Computed values

[r²SCAN] KLi6TaO6 (R-3m): density = 4.27 g/cm³, energy above competing phases = -29 meV/atom, cohesive energy = 4.91 eV/atom
[r2SCAN+D4] LaBiOSe2 (P4/nmm): density = 6.93 g/cm³, energy above competing phases = -5 meV/atom